| Crystal | Case | Theory | Remark | Indium-115 quadrupolar coupling C_Q [MHz] |
|---|---|---|---|---|
| amorphous InGaZnO4 with a low mass density of 5.24 g cm⁻³ | In atom (bonded to 6 O; 2.87 Å from the defect) at interstitial H (charge +1; as a hydroxyl; nearest metals Ga at 2.5 Å, Zn at 2.7 Å, In at 2.9 Å, Ga at 3.0 Å and In at 3.0 Å) | HSE06 on r2SCAN geometries | such values missed their lab check, which had only other elements; a learned potential made the glass | -219 |